ScInN2, (110) film, roughly 9 Å in thickness, a {100} face of the cubic parent, outermost scandium substituted with gallium | PBEsol (remark: doubtful) | DOS within ~0.2 eV of EF: 0.074 states/eV per atom
TaWSe4 [P-6m2], neutral selenium-site vacancy (VSe) (next to 3 W), 24-atom simulation cell | PBE (remark: doubtful) | DOS within ~0.4 eV of EF: 0.434 states/eV per atom
GaAl4PAs4(11-20) surface [R3m], t_film = 6.0 Å | PBE | surface energy γ: 0.75 J/m2
P, Sb substituting for P in a sheet, under +0.8% of biaxial strain in its plane, 3.12% Sb | HSE06 | computed widest band gap in the vicinity of the Fermi level: 1.639 eV | computed energy gap between occupied and unoccupied states: 1.639 eV
ZrGe(001) surface [Fm-3m], t_film = 21.6 Å | PBE (remark: doubtful: it includes the strain energy of another functional's geometry) | surface energy γ: 0.85 J/m2
In2SeS [P-3m1], sheet, 1-layer | vdW-DF-cx (remark: doubtful) | EA: 4.71 eV
gamma-SnF2(001) surface, t_film = 6.1 Å | PBE (remark: doubtful: it includes the strain energy of another functional's geometry) | surface energy γ: 0.42 J/m2
Cs2MgZnF6 [Fm-3m] | PET-MAD-S 1.6 (machine-learned potential) | G_VRH: 35.67 GPa | polycrystalline Young's modulus (Hill): 92.22 GPa | highest Γ-point phonon frequency of the simulation cell: 408.2 cm-1 | energy of mixing ΔE_mix (reference states: CsMgF3 and CsZnF3, both in space group Pm-3m): 1.030 meV/atom | Poisson's ratio (Hill): 0.293 | longitudinal wave velocity of the polycrystalline aggregate: 4.814 km/s